CH2CCHC* → CH2C* + CHC* on Ir(111) by optB88-vdW//rev-vdW-DF2 (remark: the same calculation in rev-vdW-DF2 missed its lab check) => forward activation barrier from the adsorbed reactant 1.48 eV
elementary step CH3OH* → CH3O* + H* at the Al/Ir-terminated (110) surface of IrAl by optB88-vdW//rev-vdW-DF2 (remark: the same calculation in rev-vdW-DF2 missed its lab check) => forward activation barrier from the adsorbed reactant 0.46 eV, apparent activation energy relative to the gas-phase reactant -0.37 eV
CH3CHOH(a) → CH2CHOH(a) + H(a) on the Mo(110) facet by optB88-vdW//rev-vdW-DF2 (remark: the same calculation in rev-vdW-DF2 missed its lab check) => forward activation barrier from the adsorbed reactant 0.47 eV
SiH2F(a) → SiH2(a) + F(a) on the Rh(211) facet by optB88-vdW//rev-vdW-DF2 (remark: the same calculation in rev-vdW-DF2 missed its lab check; a bond is so stretched that an adsorbate may be little more than its pieces; only an estimate, as no saddle converged) => forward activation barrier from the adsorbed reactant 1.17 eV
dissociation of adsorbed SiI2OCH(CH3)2 into adsorbed CH3CH(CH3)O and SiI2 on Si-terminated C49 TiSi2(021) (lattice parameters a < c < b) by r2SCAN+rVV10//rev-vdW-DF2 (remark: the same calculation in rev-vdW-DF2 missed its lab check) => forward activation barrier from the adsorbed reactant 0.41 eV
the reaction Rh(acac)2* → Rh(acac)* + acac* on Al/Rh-terminated RhAl(110), acac: acetylacetonate by RPBE//rev-vdW-DF2 (remark: the barrier may be far too high, as the path may not begin at the reactant's lowest pose; the top lies below the separated reactants or products) => forward activation barrier from the adsorbed reactant -0.01 eV
reaction AlCpCl2* → AlCl2* + (Cp)* on Al-terminated RuAl(100) by rev-vdW-DF2 (remark: this method missed its lab check; the saddle has no imaginary mode on a rigid slab; close to its periodic image, so may depend on the cell's size; the saddle is mainly another motion than the bond's breaking) => forward activation barrier from the adsorbed reactant 0.71 eV, apparent activation energy relative to the gas-phase reactant -1.74 eV
the reaction Ru(cyclo[CCH2CH2CHCHCH2CH2CH])* → Ru* + cyclo[CCH2CH2CHCHCH2CH2CH]* on Ru(0001) by optB88-vdW//rev-vdW-DF2 (remark: the same calculation in rev-vdW-DF2 missed its lab check; only an estimate, as no saddle converged) => forward activation barrier from the adsorbed reactant 1.02 eV
the reaction Co(acac)2* → Co(CH3C(O)CHC(CH2)O)(acac)* + H* on Si-terminated CoSi2(111), acac: acetylacetonate by optB88-vdW//rev-vdW-DF2 (remark: the same calculation in rev-vdW-DF2 missed its lab check) => forward activation barrier from the adsorbed reactant 0.41 eV, apparent activation energy relative to the gas-phase reactant -1.58 eV
reaction Al(EtCp)Cl* → AlCl* + (EtCp)* on Al/Ni-terminated NiAl(110) by RPBE//rev-vdW-DF2 (remark: the saddle has no imaginary mode on a rigid slab) => forward activation barrier from the adsorbed reactant 0.71 eV
the reaction SiH2OC(CF3)(CHC(CF3)(O))* → SiHOC(CF3)(CHC(CF3)(O))* + H* on Cu(111) by RPBE//rev-vdW-DF2 => forward activation barrier from the adsorbed reactant 1.14 eV
dissociation of adsorbed WO2F2 into WOF2* and O* on Si-terminated t-WSi2(112) (tetragonal) by optB88-vdW//rev-vdW-DF2 (remark: the same calculation in rev-vdW-DF2 missed its lab check) => forward activation barrier from the adsorbed reactant 1.17 eV, apparent activation energy relative to the gas-phase reactant -1.88 eV
formation of Mo(NH2)Br* and H* from Mo(NH3)Br* on the Mo/N-terminated β-Mo2N(001) slab by rev-vdW-DF2 (remark: this method missed its lab check) => forward activation barrier from the adsorbed reactant 0.74 eV
SiICH2CHCH2* → CH2CHCH2* + SiI* on Si-terminated PtSi(011) (lattice parameters b < a < c) by RPBE//rev-vdW-DF2 => forward activation barrier from the adsorbed reactant 0.57 eV
the reaction SiH3SiHSiH3* → SiH3SiH* + SiH3* on Si-terminated hexagonal MoSi2(10-11) by r2SCAN+rVV10//rev-vdW-DF2 (remark: the same calculation in rev-vdW-DF2 missed its lab check; a lower path, on which other bonds change too, may exist; the barrier may be far too high, as the path may not begin at the reactant's lowest pose) => forward activation barrier from the adsorbed reactant 0.50 eV
reaction Al(N(CH3)2)(C2H5)2* → Al(N(CH3)2)(C2H5)* + C2H5* on Al/Sc-terminated Al3Sc(111) by rev-vdW-DF2 (remark: this method missed its lab check) => forward activation barrier from the adsorbed reactant 0.50 eV, apparent activation energy relative to the gas-phase reactant -1.36 eV
elementary step SiCl3CH3* → SiCl2CH3* + Cl* at the Ni/Si-terminated (111) surface of NiSi by r2SCAN+rVV10//rev-vdW-DF2 (remark: the same calculation in rev-vdW-DF2 missed its lab check) => forward activation barrier from the adsorbed reactant 0.66 eV, apparent activation energy relative to the gas-phase reactant 0.18 eV
N(CH3)2* dissociation to CH3NCH2* + H* on Si-terminated IrSi(011) (cell axes ordered b < a < c) by RPBE//rev-vdW-DF2 => forward activation barrier from the adsorbed reactant 0.82 eV
surface step AlH3(N(CH3)3)* → AlH2(N(CH3)3)* + H* on the Ni(111) surface by r2SCAN+rVV10//rev-vdW-DF2 (remark: the same calculation in rev-vdW-DF2 missed its lab check; it probably has a faster way to split) => forward activation barrier from the adsorbed reactant 0.03 eV, apparent activation energy relative to the gas-phase reactant -3.22 eV
reaction WH2Cp2* → WHCp2* + H* on W(110) by RPBE//rev-vdW-DF2 (remark: the barrier may be far too high, as the path may not begin at the reactant's lowest pose; it probably has a faster way to split) => forward activation barrier from the adsorbed reactant 0.49 eV, apparent activation energy relative to the gas-phase reactant -2.33 eV